First-principles data

Task: estimate the rev-vdW-DF2 result for a neutral Si vacancy (V_Si) (site 2 of 4) in monoclinic Ge5Si4Sn in Cm (30-atom supercell, elemental reference states) (remark: doubtful: it includes the strain energy of another functional's geometry).
Answer: energy of formation 2.00 eV

Task: estimate the AM05 result for a neutral Ca vacancy (V_Ca) in EuGe2-type calcium disilicide in P-3m1 (27-atom host supercell, Ca-rich regime) (remark: doubtful: it includes the strain energy of another functional's geometry).
Answer: energy of formation 2.61 eV

Q: What does PET-OMat-S (machine-learned potential) give for a neutral Cr-on-V antisite in TaV4Cr in F-43m (24-atom cell, from the pure elements)?
A: The energy of formation is -0.11 eV.

Task: estimate the DFT (PBE) result for a neutral Cu vacancy (V_Cu) in rhombohedral AlCu2InO4 in R-3m (32-atom supercell, elemental reference states).
Answer: energy of formation 1.02 eV

Task: estimate the DFT (PBEsol) result for a neutral Y vacancy (V_Y) in trigonal In2N3Y in P-3m1 (24-atom supercell, elemental reference states).
Answer: energy of formation 8.33 eV

Q: What does PET-MAD-S 1.6 (machine-learned potential) give for a neutral Se vacancy (V_Se) (site 1 of 5) in trigonal Pt3Se10Ti2 in P-3m1 (45-atom supercell, elemental reference states) (remark: doubtful: it includes the strain energy of another functional's geometry)?
A: The energy of formation is 2.04 eV.

Q: What does DFT (PBE) give for a neutral Ni vacancy (V_Ni) (next to 1 Co, 4 Fe and 7 Pt) in monoclinic CoFe3Ni3Pt5 in P2/m (24-atom supercell, elemental reference states)?
A: The energy of formation is 1.51 eV.

Q: What does DFT (PBEsol) give for a neutral native Pt interstitial (Pt_i) in orthorhombic NiPtSi2 in Pmc2_1 (32-atom supercell, elemental reference states)?
A: The energy of formation is 0.57 eV.